First-principles data

* Sc-doped wurtzite GaN with Sc on 50% of cation sites, (0001) film biaxially strained by 0%, one Ga24Sc24N48 SQS, P reversal in 48 f.u., lowest path found, path unconstrained: HSE06 on r2SCAN+rVV10 geometries calculated band gap (at the transition state) 3.53 eV
* anatase TiO2, (100) film at +1% biaxial strain, space group Imma: HSE06 on r2SCAN+rVV10 geometries (remark: not checked against measurements) calculated band gap 3.71 eV
* Pca2₁ ZrO2 with 12.5% Sb on cation sites, compensated by vacancies on 3.12% of O sites, fully relaxed Zr28Sb4O62 supercell, one special quasi-random structure: HSE (remark: not checked against measurements) calculated band gap (counting any defect levels) 3.50 eV
* Ca-doped wurtzite AlN with 6.25% cation substitution and compensating N vacancies on 2.08% of N sites, fully relaxed Al45Ca3N47 supercell, one special quasi-random structure: r²SCAN (remark: the same calculation in HSE06 missed its lab check) calculated band gap (counting any defect levels) 1.94 eV
* Al-Nb co-doped Pbcn HfO2 (3.12 cat.% Al, 3.12 cat.% Nb), fully relaxed Hf30AlNbO64 supercell, one special quasi-random structure: HSE06 on r2SCAN+rVV10 geometries (remark: not checked against measurements) calculated band gap (counting any defect levels) 5.08 eV
* polar Pca2₁ phase of ZrO2 with 6.25 cat.% Ce, (111) film biaxially strained by -1%, one Zr30Ce2O64 SQS, P reversal in 32 f.u., lowest path found, path unconstrained: HSE06 on r2SCAN+rVV10 geometries calculated band gap (at the transition state) 4.09 eV
* α-PbO2 form of TiO2 co-doped on the Ti sublattice with 2 La and 1 Mo per 8 formula units, lowest-energy config. found, stress σ = 0, s.g. P1: HSE06 on r2SCAN+rVV10 geometries (remark: not checked against measurements; the α-PbO2-type cell is partly reconstructed; the α-PbO2-type cell's phonons weren't tested) calculated band gap 3.62 eV
* AlN:Mg,Ti (12.5 and 12.5 cat%, respectively), layered hexagonal structure with the layers fixed flat, fully relaxed Al36Mg6Ti6N48 supercell, one special quasi-random structure: HSE06 on r2SCAN+rVV10 geometries (remark: this method missed its lab check) calculated band gap (counting any defect levels) 2.28 eV